DFT results

| Crystal | Functional | Remark | Nearest Ta neighbor distance in the transition-state geometry of the most favorable hop [angstrom] | Height h at the TS of the most favorable hop, above the top atom of the clean surface [angstrom] | net atomic charge from Bader analysis at the saddle of the easiest hop [e] | Adatom spin moment magnitude (Hirshfeld) at the lowest-barrier hopping saddle point [Bohr magnetons] |
|---|---|---|---|---|---|---|
| single Mo adatom on the Ta(110) surface alloy with 25 at.% Co in the outermost layer | GGA-PBEsol | the added element's arrangement is assumed | 2.36 | 1.81 | -0.29 | 0.00 |